## V_O defect in the interface region of a-Al₂O₃ on a-InGa₃Zn₂O₈, 1.9 Å into the amorphous Al2O3 from interface 2, total charge +2, reaction: H in the O vacancy + H on a nearby anion → the vacancy + H2
DFT (r2SCAN) results
remark: one path at one site in one model; only H's modes are counted; not checked against measurements
zero-point correction to the forward barrier (with hydrogen): -0.082 eV
zero-point correction to the forward barrier (with deuterium): -0.058 eV
zero-point correction to the reverse barrier (with hydrogen): 0.044 eV
zero-point correction to the reverse barrier (with deuterium): 0.031 eV
zero-point correction to the reaction energy (with hydrogen): -0.127 eV
zero-point correction to the reaction energy (with deuterium): -0.090 eV

## Mo (110), bare, reaction C4H11OSi* + H2 → SiMe3(OMe) + H* at a full inhibitor layer of methoxytrimethylsilane (bound by SiMe3(OMe) → SiC4H11O* + ½ H2; 2.6 per nm²), 1.54 nm² cell
optB88-vdW//r2SCAN+rVV10 results
remark: r2SCAN+rVV10 missed its lab check on layers' densities and losses; a barrierless path may exist; a higher saddle may lie on the way; a lower path may exist; the saddle covers only part of the step
transition-state energy (relative to the separated reactants): 0.26 eV
largest barrier from a minimum on the path itself: 1.63 eV

## amorphous Ga-Zn oxide (Ga:Zn = 1:5), O atom (bonded to 4 Zn; 3.66 Å from the defect) at an O vacancy holding one H (charge -1; as H on metal; the missing O was bonded to 4 Zn; nearest metals Zn at 1.4 Å, Zn at 1.6 Å, Zn at 1.8 Å, Zn at 2.2 Å and Zn at 3.6 Å)
HSE06 on r2SCAN geometries results
remark: such values missed their lab check; a learned potential made the glass; metals trap two of the electrons, and in HSE06 such forms are almost never as stable as charge +1
quadrupole coupling C_Q of ¹⁷O: -3.15 MHz

## hydrogen interstitial defect in amorphous In-Ga-Zn oxide of metal composition In:Ga:Zn = 2:1:1, mean over samples
DD-PBE0 + transition-state theory with r2SCAN prefactors results
remark: a learned potential made the glass; the activation energy is too high, to judge by measurements
activation energy of the defect's diffusivity (charge +1, 100 to 400 °C): 1.29 eV

## gaseous Zr(MeCp)2, name: bis(methylcyclopentadienyl)zirconium
r2SCAN-D4//ωB97X-D3(BJ) results
remark: not checked against measurements
vertical ionization energy: 5.23 eV
adiabatic ionization energy: 5.10 eV
vertical electron affinity: 0.42 eV
adiabatic electron affinity: 0.51 eV
anion vertical detachment energy: 0.45 eV

## cyclo[CCCH(O)CHCHCH]_ad → CCHCHCHCH(C)O_ad on the (101̄5) surface of Ru
RPBE//rev-vdW-DF2 results
activation barrier from the adsorbed reactant: 0.67 eV

## polar orthorhombic (Pca21) Hf0.5Zr0.5O2 with Ce on 6.25% of the cation sites, (111) film at -1% biaxial strain, one quasi-random Hf15Zr15Ce2O64 cell, single domain, axis 1 the long one and 3 along the polarization as counted from fluorite
r2SCAN+rVV10 results
remark: not checked against measurements
elastic constant C11: 403 GPa
elastic constant C22: 403 GPa
elastic constant C33: 387 GPa
elastic constant C23: 138 GPa
elastic constant C13: 128 GPa
elastic constant C12: 166 GPa

## amorphous Ga-Zn oxide (Ga:Zn = 1:1), O atom (bonded to 1 Ga and 3 Zn; 2.95 Å from the defect) at interstitial H (charge -1; as H on metal; nearest metals Zn at 1.6 Å, Zn at 1.9 Å, Ga at 2.2 Å, Ga at 3.0 Å and Ga at 3.1 Å)
HSE06 on r2SCAN geometries results
remark: such values missed their lab check; a learned potential made the glass; usually not the lowest form at this charge
quadrupole coupling C_Q of ¹⁷O: -3.82 MHz

## the aqueous cleavage of the Si-O bond of Si(CH3)2(OH)-OSiH3 (a cluster model of a low-k organosilicate) by water (helped by H3PO4), 3 further explicit waters, etchant at 1 mol/L, associative path
PBE0-D3(BJ)/SMD//B3LYP-D4 results
remark: this method missed its lab check
Gibbs energy barrier at 25 °C (largest rise from the reactants or any minimum reached first): 98.8 kJ/mol
log10 of the Eyring rate per bond in s⁻¹ (25 °C, 1 mol/L of etchant): -4.5

## a-InGaZnO₄ (cooling rate 3 K/ps), O atom (bonded to 1 In, 2 Ga and 1 Zn at 1.86 to 2.35 Å), defect-free, quenched sample 7
HSE06 on r2SCAN geometries results
remark: such values missed their lab check; a learned potential made the glass
quadrupole coupling C_Q of ¹⁷O: 2.92 MHz

## a-Al₂O₃ surface covered with fluorine at 7.2 atoms/nm², reaction F* + RuO4 → RuO4F* (bound by one of its O in the place of that F), 1.11 nm² cell
HSE06-D3(BJ)//r2SCAN+rVV10 results
remark: r2SCAN+rVV10 missed its lab check on barriers; one patch of a glass that a learned potential made; the slab has a lower form
activation barrier (from the adsorbed state): 1.10 eV
transition-state energy (relative to the separated reactants): 0.19 eV

## ε-TiH₂ (I4/mmm), r2SCAN structure
LAK + Boltzmann transport with a constant mean free path results
remark: not checked against measurements
transverse orbital magnetoresistance Δρ/ρ (averaged over three axes, with field times mean free path at 100 T nm): 1.3 %
transverse orbital magnetoresistance Δρ/ρ (averaged over three axes, with field times mean free path at 1000 T nm): 60 %
longitudinal orbital magnetoresistance Δρ/ρ (averaged over three axes, with field times mean free path at 100 T nm): 0.68 %
longitudinal orbital magnetoresistance Δρ/ρ (averaged over three axes, with field times mean free path at 1000 T nm): 21 %

## gaseous GaMe(OMe)2, name: dimethoxo(methyl)gallium
ωB97X-D3(BJ) results
zero-point energy: 3.265 eV

## NH₂/H-terminated Si(100)-(2×1) (one of each per dimer, all NH₂ on the same side of the dimer row), band of the rock of NH2 bonded to Si (3 modes per cell) at the reacting site before the step N-H* + SiMe3(NMe2) → N-SiMe3* + HNMe2, 1.2 nm² cell
rev-vdW-DF2 results
harmonic wavenumber (intensity-weighted mean): 838 cm-1

## 4H-SiC, vacancy-F pair (v_Si–Fᵢ), 4H polytype, charge 0, spin 3/2, on the hexagonal site of Si, about Cs symmetry, nucleus: C with 4 Si at 1.87 to 1.90 Å, 2.87 Å from the atom with the most spin, mean of 2 alike
PBEsol on HSE06 geometries results
remark: a state with opposed spins is lower; not HSE06's ground state
isotropic ¹³C hyperfine coupling a: 6.46 MHz
axial ¹³C hyperfine coupling b (A∥ = a + 2b): 1.63 MHz
net spin on the atom (in its Voronoi cell): 0.046 electrons

## amorphous In-Ga-Zn oxide (In:Ga:Zn = 5:1:6), O atom (bonded to 1 Ga and 2 Zn; to 1 In, 1 Ga and 1 Zn without the defect; 3.59 Å from the defect) at interstitial H (charge -1; as a hydroxyl; nearest metals In at 2.6 Å, Zn at 2.6 Å, In at 2.7 Å, Zn at 2.7 Å and In at 2.8 Å)
DFT (r2SCAN) results
remark: not checked against measurements; a learned potential made the glass; the structure isn't a minimum in HSE06; it may ionize in a larger cell; metals trap two of the electrons, and in HSE06 such forms are almost never as stable as charge +1; without the cell's charged background, about 0.2 eV higher per unit of positive charge; with the core hole its sign may differ
initial-state O 1s binding-energy shift (relative to its element's mean in the defect-free film): -0.19 eV
initial-state O 1s binding-energy shift (relative to the same atom without the defect): -0.04 eV

## α-quartz SiO₂ (P3₂21), C-Mg pair (CSi–MgSi), charge -2, atom: Mg with 4 O at 1.89 to 1.93 Å, part of the defect
DFT (r2SCAN) results
Bader charge of Mg (ground state): 1.67 e

## gas-phase DI channel e⁻ + SnCl₃(NCO) → 2e⁻ + SnCl₂(NCO)⁺ + Cl
B2GP-PLYP-D3(BJ)//ωB97X-D3(BJ) results
remark: not checked against measurements
thermochemical threshold energy at 0 K: 12.15 eV

## otherwise H-passivated Si(001)-2×1 surface, reaction CH3* + H* → CH4(g) (recombinative desorption) at facing atoms of two dimer rows (Ge-CH3 and Ge-H), 2.36 nm² cell
r2SCAN+rVV10 results
remark: a state with two lone dangling bonds may have a lower, spin-polarized form
zero-point correction to the reaction energy (to the separated products): 0.02 eV

## Ta(NtBu)(NEt2)3 adsorbed on bare InP(110), coverage 0.51 per nm², intact
HSE06-D3//r2SCAN+rVV10 results
remark: the same calculation in r2SCAN+rVV10 missed its lab check
adsorption energy (negative if bound): -1.83 eV

## a-InZnO (In:Zn = 2:1), In atom (bonded to 6 O; 3.86 Å from the defect) at interstitial H (charge +1; as a hydroxyl; nearest metals Zn at 2.3 Å, In at 2.6 Å, In at 2.6 Å, Zn at 2.6 Å and In at 2.9 Å)
DFT (r2SCAN) results
remark: not checked against measurements; a learned potential made the glass; without the cell's charged background, about 0.2 eV higher per unit of positive charge; with the core hole its sign may differ
initial-state In 1s binding-energy shift (relative to its element's mean in the defect-free film): 0.12 eV
initial-state In 1s binding-energy shift (relative to the same atom without the defect): 0.01 eV

## process WF₂(g) + e⁻ → WF(g) + F⁺(g) + 2e⁻
B2GP-PLYP-D3(BJ)//ωB97X-D3(BJ) results
remark: not checked against measurements; a ground state's spin is unsure
thermochemical threshold energy at 0 K: 23.91 eV

## elementary step Al(CH₃)I₂* + * → AlI₂* + CH₃* on Cu(111)
r2SCAN+rVV10//rev-vdW-DF2 results
remark: this method puts whole depositions too far uphill
reaction energy (each species adsorbed separately): 1.02 eV

## Hf(N(CH3)2)2(NH3) adsorbed on Hf/N-terminated HfN(100)
r2SCAN+rVV10//rev-vdW-DF2 results
remark: the same calculation in rev-vdW-DF2 missed its lab check; the program warned about an electronic state
formation energy (against Hf(s), CH4(g), NH3(g) and H2(g)): 0.21 eV